Simulation summary

crystal  case  method  peak restoring force on the SiF3 group [eV/Å]  Δz of SiF3 at F_max [Å]  SiF3 desorption angle, measured from the normal as it comes clear [degrees]  in-plane centre-of-mass kinetic energy of the SiF3 group as it comes free [eV]  kinetic energy of SiF3 in its center-of-mass frame as it clears the surface [eV]  slab kinetic energy as SiF3 clears the surface [eV]
Si0.5Ge0.5(100)-(2×1), with one H on each dimer atom, then modified (H replaced by F: 4.9 per nm²)  recoil ejection of SiF3 from the surface, single trajectory, recoil energy 4.057 eV, whole SiF3 group kicked along the outward surface normal, 1 Si–Ge bond to the surface, group's Si atom 0.89 Å below the topmost atom, 1.22 nm² cell, 0 K  r2SCAN molecular dynamics  2.04  0.80  29  0.10  0.06  0.17